Computed values

Within r2SCAN+rVV10, AuCu$_2$Sb$_8$Y$_4$ (space group No. 121) is found to have a net spin moment of 0.0 μB/atom.
Within DFT (r2SCAN), Ag$_4$O$_4$STe (space group No. 198) is found to have a net spin moment of 0.0 μB/atom.